Computed values

We ran rev-vdW-DF2 on the band of the antisymmetric C-H stretch of CH3 bonded to Si (2 modes per cell) at the reacting site after the step SiH3CH3(g) → SiH2CH3* + H* (at two bonded surface atoms (bare Si and bare Si)) on otherwise H-terminated Si(110) (1.3 nm² surface cell) (remark: not checked against measurements; the product may have lower forms) and found that its IR intensity per cell with the field normal to the surface is 2.1 km/mol.
We ran DFT-PBEsol on the band of the bend of CH bonded to two C (mixed with the C-C stretch of CH bonded to two C; the highest in wavenumber of 7 such; one mode per cell) at the reacting site after the step O-H* + SiPh(OMe)3 → O-SiPh(OMe)2* + MeOH on α-cristobalite SiO2(101) surface with 4.9 single silanol groups per nm² (1.6 nm² surface cell) (remark: not checked against measurements; the product may have lower forms) and found that its IR intensity per cell with the field normal to the surface is 3.4 km/mol.